First-principles data

At the r2SCAN meta-GGA level, a (311̄)-oriented surface of Pd₄AlGe₃ (No. 8) shows a surface energy per unit area of 1.03 J m-2.